[PW91] Al8As6BInSb4 (space group Pm) (remark: doubtful: it includes the strain energy of another functional's geometry): mixing energy relative to BAl4As3Sb2 and InAl4As3Sb2 in the R3m structure = -12.64 meV per atom